Simulation summary

S at the (11-21)[1-100] symmetric tilt grain boundary in hcp Ru, substituting for Ru 2.8 Å from the boundary plane, one solute atom per 0.84 nm² by r2SCAN (remark: this method missed its lab check) → segregation energy from a substitutional site in bulk Ru (negative if bound) -0.23 eV